Simulation summary

According to scalar-relativistic ωB97M-V, the isolated neutral Al–Fe diatomic system (lowest-energy state found, zero impact parameter, as a function of c.m. collision energy) (remark: not checked against measurements) has a r_min at 1 eV of 1.819 angstrom, a r_min at 3 eV of 1.647 angstrom, a r_min at 10 eV of 1.394 angstrom, a r_min at 30 eV of 1.139 angstrom, a r_min at 100 eV of 0.884 angstrom and a r_min at 300 eV of 0.659 angstrom. According to scalar-relativistic PBE0, an isolated pair of neutral Hf atoms (lowest electronic state found, head-on collision, by centre-of-mass energy) (remark: not checked against measurements) has a r_min at 300 eV of 0.968 angstrom, a r_min at 1000 eV of 0.747 angstrom and a r_min at 3000 eV of 0.570 angstrom. At the scalar-relativistic CCSD(T) level, an isolated pair of neutral Sr and Lu atoms (lowest electronic state found, head-on collision, by centre-of-mass energy) (remark: not checked against measurements; less sure, as one determinant describes the pair poorly) shows a r_min at 1 eV of 2.643 angstrom, a r_min at 3 eV of 2.270 angstrom and a r_min at 3000 eV of 0.508 angstrom. At the scalar-relativistic MP2 level, the isolated neutral Mo–Re diatomic system (lowest-energy state found, zero impact parameter, as a function of c.m. collision energy) (remark: not checked against measurements; lacks spin-orbit coupling, which matters here; far from CCSD(T), as second order isn't enough) shows a r_min at 1 eV of 1.560 angstrom, a r_min at 3 eV of 1.537 angstrom, a r_min at 10 eV of 1.470 angstrom and a r_min at 30 eV of 1.345 angstrom. At the scalar-relativistic Hartree-Fock level, the isolated neutral Mn–As diatomic system (lowest-energy state found, zero impact parameter, as a function of c.m. collision energy) (remark: not checked against measurements) shows a r_min at 1 eV of 2.114 angstrom, a r_min at 3 eV of 1.910 angstrom, a r_min at 10 eV of 1.613 angstrom, a r_min at 30 eV of 1.311 angstrom, a r_min at 100 eV of 1.025 angstrom and a r_min at 300 eV of 0.785 angstrom. At the scalar-relativistic ωB97M-V level, an isolated pair of neutral Tc and Lu atoms (lowest electronic state found, head-on collision, by centre-of-mass energy) (remark: not checked against measurements) shows a r_min at 1000 eV of 0.702 angstrom and a r_min at 3000 eV of 0.520 angstrom. According to scalar-relativistic LDA, the isolated neutral Ni–Sr diatomic system (lowest-energy state found, zero impact parameter, as a function of c.m. collision energy) (remark: not checked against measurements) has a r_min at 1000 eV of 0.592 angstrom and a r_min at 3000 eV of 0.4115 angstrom. According to scalar-relativistic CCSD(T), the isolated neutral Be–Ge diatomic system (lowest-energy state found, zero impact parameter, as a function of c.m. collision energy) (remark: not checked against measurements) has a r_min at 1 eV of 1.656 angstrom, a r_min at 3 eV of 1.523 angstrom, a r_min at 10 eV of 1.275 angstrom, a r_min at 30 eV of 0.979 angstrom, a r_min at 100 eV of 0.699 angstrom and a r_min at 300 eV of 0.4991 angstrom.